Computed values

crystal, symmetry, system, theory, calculated band gap [eV]
ordered In0.5Ga0.5Te, -, "isolated sheet, bilayer, 180° twist, Te on top of Te", PBE+D3, 1.09
ordered ZnS0.5Se0.5, "P3m1, trigonal", -, HSE06@PBE, 2.56